r2SCAN+U predicts that monoclinic O7P2V [P2_1/c] has a heat of formation of -2.45 eV per atom.